Computed values

- SnFI (space group Pnma): DD-RSH-CAM calculated band gap 3.28 eV
- Fe₅Sn (space group P-3m1): PBEsol+SOC calculated band gap 0.00 eV
- Fe₃B (space group I-42m), (100) biaxial strain, ε = -3.6%: HISS calculated band gap 0.00 eV
- Ca₂Lu₃ScO₈ (space group Cm): HSE06 hybrid DFT calculated band gap 4.68 eV
- Rb2MnFeC6N6 (space group Fm-3m), +0.5% uniaxial strain along [111]: HSE06 hybrid DFT (remark: doubtful) calculated band gap 2.41 eV
- Rb2PtC6N6 (space group P-31m), on the lattice of K2PtC6N6: evGW@r2SCAN calculated band gap 10.36 eV
- KInTe (space group Cmcm): r2SCAN meta-GGA (remark: doubtful: the gap is so narrow that the bands may be crossed or inverted) calculated band gap 0.05 eV
- PdCuAuIn (space group Pmmm): PBEsol+SOC calculated band gap 0.00 eV